Simulation summary

Within r²SCAN, neutral interstitial H in beta-potassium silyl in Pnma, no. 62 (40-atom cell) is found to have a total magnetization of the cell of 1 μB and a maximum local spin moment of 0.102 μB.